Calculated properties

With DFT (r2SCAN), we obtain for CuFe3O6 [R-3] a magnetization M of 0.30 μB per atom.
Calculations on NiAs-type BaO [P63/mmc] with DFT (r2SCAN) yield a cell volume per atom of 20.6 Å³ per atom.
With a study of an altermagnet's splitting in HSE06 (with r2SCAN+U's k-mesh correction), we obtain for Fe3V2SbO12 [Cc] (remark: from a coarse k-mesh) an average altermagnetic spin splitting (HSE06) of 0.098 eV.
Calculations on Ba3Ni4O12 [P-6m2] with DFT (r2SCAN) yield a density of 5.27 g/cm^3, a ΔE vs. competing phases of 135 meV atom⁻¹, a cohesive energy of 4.65 eV per atom and an electronic density of states at the Fermi level N(E_F) of 0.46 per eV per atom.